Computed values

Task: estimate the PBE+D3(BJ) result for a neutral Mo-site vacancy (site 2 of 2) in TaWMo2Se8 [Pmm2] (24-atom cell).
Answer: electronic density of states near the Fermi level (within about 0.4 eV) 0.614 states/eV per atom